Simulation summary

Task: estimate the HSE result for Ba₂PbIrO₆ (C2/m).
Answer: calculated band gap 0.89 eV

Task: estimate the HSE result for C20H34N4O18U2 (P-1).
Answer: calculated band gap 3.05 eV

Task: estimate the r²SCAN result for ordered SrMg₀.₅Zn₀.₅Cu₃ (C2/m).
Answer: reflectance (450 nm) 55 %, reflectance (550 nm) 69 %, reflectance (633 nm) 73 % and reflectance (650 nm) 73 %

Task: estimate the r²SCAN result for ZnAlB (P3̄m1).
Answer: wavelength (dip in reflectance) 580 nm and reflectance (dip in reflectance) 71 %

Q: What does r²SCAN give for MgInGe (P6̄2m)?
A: The electrons per atom (filled shells, In 5s) is 1.4, the band centre from the Fermi level (filled shells, In 5s) is -4.87 eV, the electrons per atom (filled shells, In 5p) is 1.9, the band centre from the Fermi level (filled shells, In 5p) is -4.21 eV, the electrons per atom (filled shells, Ge 4s) is 1.6 and the band centre from the Fermi level (filled shells, Ge 4s) is -8.44 eV.

Q: What does r²SCAN give for Sr2ZnO2Cl2 (I4/mmm)?
A: The quadrupole coupling size (Zn) is 43.9 MHz, the highest NQR line (Zn) is 13.2 MHz, the field gradient Vzz (O) is 5.71 ×10²¹ V/m², the field gradient's asymmetry (O) is 0.51, the quadrupole coupling size (O) is 3.54 MHz and the highest NQR line (O) is 1.01 MHz.

Q: What does HSE give for Ba₂GdCl₇ (P2₁/c)?
A: The calculated least direct gap is 6.03 eV.

Task: estimate the r²SCAN result for MnCoB₂ (Amm2).
Answer: unscreened plasma energy of free electrons 4.75 eV, least unscreened plasma energy over polarisations 4.12 eV, lowest plasmon 8.91 eV, sunlight absorbed by an opaque piece 45 %, daylight through a 10 nm film 23 % and width of hyperbolic range 0.00 eV

Task: estimate the r2SCAN+rVV10 shifted to the HSE06 gap result for La₃ScSe₆ (Pnnm).
Answer: refractive index at 589 nm (along a) 3.15, refractive index at 589 nm (along b) 3.14 and refractive index at 589 nm (along c) 3.17

Q: What does r²SCAN give for Y₃Pd₄Ga₄ (Immm) (remark: metallic, and in good metals electrons carry most of the heat)?
A: The bulk over shear modulus is 5.12, the longitudinal sound speed is 4.19 km/s, the transverse sound speed is 1.65 km/s, the mean sound speed is 1.87 km/s, the Debye temperature is 209 K and the minimum lattice thermal conductivity is 0.59 W/(m K).

Task: estimate the r2SCAN+rVV10 result for Na₃Er₃ThTe₈ (R3̄m).
Answer: distance to the next valence band 0.00 eV

Q: What does r2SCAN+rVV10 shifted to the HSE06 gap give for C10H12Co2N2O10 (P21/c)?
A: The onset of direct absorption at 1 per μm is 3.52 eV, the calculated onset above band gap is 0.03 eV, the onset of direct absorption at 10 per μm is 3.62 eV, the direct absorption at 589 nm is 0.00 per μm and the efficiency of an ideal solar cell 0.5 μm thick by direct absorption is 1.1 %.

Q: What does r²SCAN give for Sc₂ZrGa₉ (P4/mmm)?
A: The reflectance (450 nm) is 67 %, the reflectance (550 nm) is 64 %, the reflectance (633 nm) is 63 % and the reflectance (650 nm) is 62 %.

Q: What does r²SCAN give for LiGdOS (P4/nmm)?
A: The mean electron effective mass is 0.54 electron masses.

Task: estimate the r²SCAN result for Mn₂RuSi (Pmm2).
Answer: plasma frequency 2.63 eV, rms Fermi velocity 2.52 ×10⁵ m/s, resistivity times mean free path 20.4 ×10⁻¹⁶ Ω m², lowest plasma frequency 1.32 eV, highest plasma frequency 3.21 eV and resistivity times mean free path along best axis 13.7 ×10⁻¹⁶ Ω m²

Q: What does r²SCAN give for La₂PtAu (P2₁/m)?
A: The absorption of a small sphere in water (400 to 700 nm) is 23 μm²/μm³ and the absorption of a small sphere in water (700 to 1350 nm) is 7.2 μm²/μm³.

Task: estimate the r2SCAN with spin–orbit coupling result for C₂₄H₂₆Cl₁₄N₄Si (C2/m).
Answer: valence spin splitting 0.00 meV, valence spin splitting coefficient α 0.00 eV Å, conduction spin splitting 0.00 meV and conduction spin splitting coefficient α 0.00 eV Å

Q: What does r²SCAN give for K4Ac3BiO8 (R-3m)?
A: The calculated band gap with spin-orbit coupling is 3.16 eV.

Q: What does r²SCAN give for half-Heusler YbPtSb?
A: The states at the Fermi level is 1.65 per eV per atom.

Task: estimate the r²SCAN result for Ca3Pd2Ga2 (Pbcm).
Answer: shear modulus 27.4 GPa, Young's modulus 71.1 GPa, Poisson ratio 0.30, density 4.97 g/cm³, hydrostatic bulk modulus 58.6 GPa and universal anisotropy index 0.31

Task: estimate the r²SCAN result for GdRhSi (Pnma).
Answer: plasma frequency 2.30 eV, rms Fermi velocity 2.95 ×10⁵ m/s, resistivity times mean free path 29.6 ×10⁻¹⁶ Ω m², lowest plasma frequency 1.74 eV, highest plasma frequency 2.82 eV and resistivity times mean free path along best axis 19.3 ×10⁻¹⁶ Ω m²

Task: estimate the r²SCAN result for ThAu₂Al₂ (P4/nmm).
Answer: permittivity at 633 nm (ε1) 2.3 and permittivity at 633 nm (ε2) 21

Task: estimate the HSE result for Y₃Rh₉Sn₃P₂ (P6̄2m).
Answer: calculated band gap with spin-orbit coupling 0.00 eV

Task: estimate the r2SCAN+rVV10 result for Rb₂KBi (P6₃/mmc).
Answer: mean electron effective mass 0.12 electron masses